Simulation summary

Mn2SrH6 [I4_1md, no. 109]
functional: r2SCAN
net magnetic moment μ: 0.79 μ_B/atom

Sc3Ni2Si4 [P-62m]
functional: PBE
net magnetic moment μ: 0.00 μ_B/atom

ilmenite-type ZnSiO3 [R-3]
functional: PBE
net magnetic moment μ: 0.00 μ_B/atom

Be2NiTm [R-3m, no. 166]
functional: PBE
remark: 4f moments left out
net magnetic moment μ: 0.00 μ_B/atom

MnFeNi4Ga2 [R-3m]
functional: r2SCAN
net magnetic moment μ: 1.08 μ_B/atom

AlKCs2F6 [P1, no. 1]
functional: r2SCAN
net magnetic moment μ: 0.00 μ_B/atom

GeH2Cl2 [Cmc21]
functional: r²SCAN+D4
net magnetic moment μ: 0.00 μ_B/atom

LiMnNiSn [F-43m]
functional: PBE
net magnetic moment μ: 1.00 μ_B/atom